First-principles data

We ran r²SCAN and r²SCAN+rVV10 on KAuSe (space group Cmcm) and found that its static εr is 8.